Simulation summary

the gas-phase proton-transfer reaction Nb(NH2)Cl4 + NH3 → Nb(NH2)2Cl3 + HCl was studied in PBE0-D3(BJ)//ωB97X-D3(BJ) (remark: the same calculation in ωB97M-V missed its lab check on transition metals' reaction enthalpies), where its H(products) − H(reactants) at 298 K equals 47.9 kJ/mol.